Computed values

With r2SCAN, we obtain for Zr2RhPt (#38) an interband contribution to ε_2 at 3 eV of 15 and an interband contribution to ε_2 at 5 eV of 11.

Calculations on V2Ru (I4/mmm) with r2SCAN yield an interband contribution to ε_2 at 0.5 eV of 78, an interband contribution to ε_2 at 0.75 eV of 34, an interband contribution to ε_2 at 1 eV of 30, an interband contribution to ε_2 at 1.25 eV of 25, an interband contribution to ε_2 at 1.5 eV of 28 and an interband contribution to ε_2 at 2 eV of 36.

With r2SCAN, we obtain for Ru2GaSn (P4/mmm) an interband contribution to ε_2 at 3 eV of 11 and an interband contribution to ε_2 at 5 eV of 6.4.

With r2SCAN, we obtain for ZrGe2 (Fddd) an interband contribution to ε_2 at 0.5 eV of 34, an interband contribution to ε_2 at 0.75 eV of 40, an interband contribution to ε_2 at 1 eV of 33, an interband contribution to ε_2 at 1.25 eV of 27, an interband contribution to ε_2 at 1.5 eV of 28 and an interband contribution to ε_2 at 2 eV of 24.

Calculations on LaRuGa5 (#123) with r2SCAN yield an interband contribution to ε_2 at 0.5 eV of 52, an interband contribution to ε_2 at 0.75 eV of 38, an interband contribution to ε_2 at 1 eV of 34, an interband contribution to ε_2 at 1.25 eV of 25, an interband contribution to ε_2 at 1.5 eV of 23 and an interband contribution to ε_2 at 2 eV of 18.

Calculations on Hf2Ni2Sn (#136) with r2SCAN yield an interband contribution to ε_2 at 3 eV of 17 and an interband contribution to ε_2 at 5 eV of 10.

With r2SCAN, we obtain for Nb5GaP2 (#140) an interband contribution to ε_2 at 3 eV of 15 and an interband contribution to ε_2 at 5 eV of 12.

Calculations on Y2AuSi3 (#69) with r2SCAN yield an interband contribution to ε_2 at 0.5 eV of 40, an interband contribution to ε_2 at 0.75 eV of 24, an interband contribution to ε_2 at 1 eV of 19, an interband contribution to ε_2 at 1.25 eV of 20, an interband contribution to ε_2 at 1.5 eV of 17 and an interband contribution to ε_2 at 2 eV of 23.